First-principles data

Pt₆Pb₂Si (space group P6̄2m, no. 189) by r²SCAN → bulk modulus K 129 GPa
Hf₂GaC (space group P6₃/mmc, no. 194) by r²SCAN → E_f -0.85 eV atom⁻¹
(110)-oriented CdBe₃Se₄ surface (space group Pmn2₁, no. 31) by r²SCAN+rVV10 → surface energy γ 0.53 J/m²
Li3SbSe4 (space group Pna21) by r²SCAN+rVV10 → E_f -0.85 eV atom⁻¹
MgZn₃O₄ (space group Cm, no. 8) by the study of doping limits (r²SCAN, against HSE06's band edges) → n-type doping limit below the CBM -1.53 eV, p-type Fermi-level pinning energy above the valence-band maximum 0.24 eV
CaMg₃(TeO₃)₄ (space group P1̄, no. 2) by r²SCAN → calculated band gap 3.82 eV
ZnSiN₂ (space group P4₁2₁2, no. 92) by r²SCAN → high-frequency dielectric constant ε∞ (r2SCAN) 4.68
Li4BiNb3O12 (space group R3) by r²SCAN → E_f -2.42 eV atom⁻¹
GaSi₄H₃Se (space group P2₁/m, no. 11) by r²SCAN → net spin moment 0.00 μ_B/atom
TaNi4IrBi2 (space group P4/mmm) by r²SCAN → atomic volume 19.6 Å³ per atom
CsRbTaVN₄ (space group I4̄, no. 82) by r²SCAN+rVV10 → E_f -1.06 eV atom⁻¹
ZrNbSi (space group P4/nmm, no. 129) by r²SCAN → calculated density 6.46 g/cm^3, energy above the convex hull of competing phases 13 meV per atom, atomization energy per atom 6.39 eV atom⁻¹, density of states at the Fermi energy 0.41 per eV per atom